First-principles data

Q: What does DFT-PBEsol give for Ag2 In1 Sc3 [P4/mmm]?
A: The elastic constant C33 is 104.6 GPa, the elastic constant C44 is 57.15 GPa, the Poisson's ratio (Hill average) is 0.322, the longitudinal speed of sound in a polycrystal is 4.539 km/s, the transverse speed of sound in a polycrystal is 2.324 km/s and the elastic Debye temperature is 284.9 K.

Q: What does DFT-PBEsol give for P3 Sc4 Se1 [I4/mmm]?
A: The elastic constant C33 is 240.3 GPa, the elastic constant C44 is 52.58 GPa, the Poisson's ratio (Hill average) is 0.222, the longitudinal speed of sound in a polycrystal is 7.028 km/s, the transverse speed of sound in a polycrystal is 4.202 km/s and the elastic Debye temperature is 524.0 K.

Q: What does vdW-DF give for Mg2 Se1 Te3 Zn2 [P$\bar{4}$m2]?
A: The elastic constant C33 is 53.86 GPa, the elastic constant C44 is 22.59 GPa, the Poisson's ratio (Hill average) is 0.312, the longitudinal speed of sound in a polycrystal is 3.866 km/s, the transverse speed of sound in a polycrystal is 2.021 km/s and the elastic Debye temperature is 211.4 K.

Task: estimate the DFT-PBEsol result for Sc2In2O [R-3m].
Answer: elastic constant C33 191.0 GPa, elastic constant C44 27.10 GPa, Drude plasma energy (mean over directions) 4.936 eV, Drude plasma energy (in the basal plane) 5.651 eV, Drude plasma energy (along c) 3.037 eV and resistivity times mean free path, ρλ (mean over directions) 13.86 10⁻¹⁶ Ω m²

Task: estimate the DFT-PBEsol result for Al3 Rh2 W1 [P4/mmm].
Answer: elastic constant C33 253.9 GPa, elastic constant C44 130.3 GPa, Poisson's ratio (Hill average) 0.340, longitudinal speed of sound in a polycrystal 5.699 km/s, transverse speed of sound in a polycrystal 2.809 km/s and elastic Debye temperature 391.9 K

Q: What does DFT-PBEsol give for B1 C3 Ti3 [P4/mmm]?
A: The elastic constant C33 is 581.8 GPa, the elastic constant C44 is 125.4 GPa, the Poisson's ratio (Hill average) is 0.218, the longitudinal speed of sound in a polycrystal is 9.778 km/s, the transverse speed of sound in a polycrystal is 5.870 km/s and the elastic Debye temperature is 906.4 K.

Task: estimate the vdW-DF2 result for Ga1 H12 N1 Si3 [R3m].
Answer: elastic constant C33 17.30 GPa, elastic constant C44 4.10 GPa and Poisson's ratio (Hill average) 0.351

Task: estimate the DFT-PBEsol result for Sb1 Y1 Zr1 [P4/nmm].
Answer: elastic constant C33 169.3 GPa, elastic constant C44 46.99 GPa, Drude plasma energy (mean over directions) 3.403 eV, Drude plasma energy (in the basal plane) 3.897 eV, Drude plasma energy (along c) 2.086 eV and resistivity times mean free path, ρλ (mean over directions) 14.48 10⁻¹⁶ Ω m²

Q: What does DFT-PBEsol give for Lu2 O2 Te1 [P$\bar{3}$m1]?
A: The elastic constant C33 is 212.7 GPa, the elastic constant C44 is 76.34 GPa, the Poisson's ratio (Hill average) is 0.255, the longitudinal speed of sound in a polycrystal is 4.551 km/s, the transverse speed of sound in a polycrystal is 2.610 km/s and the elastic Debye temperature is 333.0 K.

Q: What does DFT-PBEsol give for Hf4ZnGa [I422]?
A: The elastic constant C33 is 155.0 GPa, the elastic constant C44 is 64.85 GPa, the Drude plasma energy (mean over directions) is 3.362 eV, the Drude plasma energy (in the basal plane) is 2.293 eV, the Drude plasma energy (along c) is 4.837 eV and the resistivity times mean free path, ρλ (mean over directions) is 16.49 10⁻¹⁶ Ω m².

Q: What does DFT-PBEsol give for Cu1 Ga2 Zr1 [P4/nmm]?
A: The elastic constant C33 is 166.5 GPa, the elastic constant C44 is 61.90 GPa, the Poisson's ratio (Hill average) is 0.255, the longitudinal speed of sound in a polycrystal is 5.155 km/s, the transverse speed of sound in a polycrystal is 2.954 km/s and the elastic Debye temperature is 386.5 K.

Q: What does vdW-DF2 give for Au1 Cl1 Cs2 [R$\bar{3}$m]?
A: The elastic constant C33 is 16.15 GPa, the elastic constant C44 is 10.05 GPa, the Poisson's ratio (Hill average) is 0.302, the longitudinal speed of sound in a polycrystal is 2.131 km/s, the transverse speed of sound in a polycrystal is 1.134 km/s and the elastic Debye temperature is 103.8 K.

Task: estimate the DFT-PBEsol result for YAgNiGe2 [I-4m2].
Answer: elastic constant C33 187.2 GPa, elastic constant C44 54.71 GPa, Drude plasma energy (mean over directions) 4.944 eV, Drude plasma energy (in the basal plane) 4.325 eV, Drude plasma energy (along c) 5.994 eV and resistivity times mean free path, ρλ (mean over directions) 13.09 10⁻¹⁶ Ω m²

Task: estimate the AM05 result for ordered W$_{0.5}$Mo$_{0.5}$O$_3$ [R3m].
Answer: elastic constant C33 207.8 GPa, elastic constant C44 27.47 GPa, Poisson's ratio (Hill average) 0.380, longitudinal speed of sound in a polycrystal 5.836 km/s, transverse speed of sound in a polycrystal 2.566 km/s and elastic Debye temperature 357.7 K

Task: estimate the DFT-PBEsol result for Cu1 Pt1 Zr4 [I422].
Answer: elastic constant C33 193.6 GPa, elastic constant C44 34.91 GPa, Drude plasma energy (mean over directions) 3.197 eV, Drude plasma energy (in the basal plane) 2.878 eV, Drude plasma energy (along c) 3.754 eV and resistivity times mean free path, ρλ (mean over directions) 14.47 10⁻¹⁶ Ω m²

Q: What does DFT-PBEsol give for Hg1 S1 Se3 Zn3 [P3m1]?
A: The elastic constant C33 is 122.7 GPa, the elastic constant C44 is 20.03 GPa, the Poisson's ratio (Hill average) is 0.331, the longitudinal speed of sound in a polycrystal is 3.952 km/s, the transverse speed of sound in a polycrystal is 1.986 km/s and the elastic Debye temperature is 233.1 K.

Q: What does DFT-PBEsol give for Pd2AuAl3 [P4/mmm]?
A: The elastic constant C33 is 184.9 GPa, the elastic constant C44 is 73.12 GPa, the Drude plasma energy (mean over directions) is 7.591 eV, the Drude plasma energy (in the basal plane) is 7.792 eV, the Drude plasma energy (along c) is 7.175 eV and the resistivity times mean free path, ρλ (mean over directions) is 9.752 10⁻¹⁶ Ω m².

Task: estimate the DFT-HSE06 result for MgLaAl2 [P4/mmm].
Answer: elastic constant C33 115.6 GPa, elastic constant C44 53.22 GPa, Poisson's ratio (Hill average) 0.179, longitudinal speed of sound in a polycrystal 5.552 km/s, transverse speed of sound in a polycrystal 3.472 km/s and elastic Debye temperature 396.8 K

Task: estimate the DFT-r2SCAN result for Hf2 Rh1 Zr1 [P4/mmm].
Answer: elastic constant C33 173.8 GPa, elastic constant C44 68.70 GPa, Poisson's ratio (Hill average) 0.322, longitudinal speed of sound in a polycrystal 4.175 km/s, transverse speed of sound in a polycrystal 2.140 km/s and elastic Debye temperature 264.4 K

Q: What does DFT-PBEsol give for S6 Sr1 Ta2 [P$\bar{3}$1m]?
A: The elastic constant C33 is 35.32 GPa, the elastic constant C44 is 16.17 GPa, the highest zone-centre vibration of the computed cell is 384.2 cm⁻¹, the Poisson's ratio (Hill average) is 0.363, the longitudinal speed of sound in a polycrystal is 3.545 km/s and the transverse speed of sound in a polycrystal is 1.646 km/s.

Task: estimate the DFT-PBEsol result for Al3 Co1 Sn2 Y3 [P$\bar{6}$2m].
Answer: elastic constant C33 162.6 GPa, elastic constant C44 86.17 GPa, Poisson's ratio (Hill average) 0.213, longitudinal speed of sound in a polycrystal 5.399 km/s, transverse speed of sound in a polycrystal 3.262 km/s and elastic Debye temperature 390.6 K

Task: estimate the DFT-r2SCAN result for alpha-B [R$\bar{3}$m] (pressurized to 10 GPa).
Answer: elastic constant C33 691.2 GPa, elastic constant C44 229.5 GPa, Poisson's ratio (Hill average) 0.152, longitudinal speed of sound in a polycrystal 14.67 km/s, transverse speed of sound in a polycrystal 9.397 km/s and elastic Debye temperature 1612 K
When B (phase not stated) at ambient pressure is measured, the Poisson's ratio is 0.2, the longitudinal speed of sound is 14.2 km/s (ceramic, ultrasonic velocity), the transverse speed of sound is 9 km/s and the Debye temperature is 1250 K (mean value).

Q: What does DFT-PBEsol give for Br3 In1 Tl1 [R3]?
A: The elastic constant C33 is 16.44 GPa, the elastic constant C44 is 8.14 GPa, the highest zone-centre vibration of the computed cell is 154.7 cm⁻¹, the Poisson's ratio (Hill average) is 0.384, the longitudinal speed of sound in a polycrystal is 2.090 km/s and the transverse speed of sound in a polycrystal is 0.907 km/s.

Q: What does vdW-DF-cx give for As2 Na2 Th1 [P$\bar{3}$m1]?
A: The elastic constant C33 is 56.68 GPa, the elastic constant C44 is 26.64 GPa, the Poisson's ratio (Hill average) is 0.246, the longitudinal speed of sound in a polycrystal is 3.852 km/s, the transverse speed of sound in a polycrystal is 2.236 km/s and the elastic Debye temperature is 248.6 K.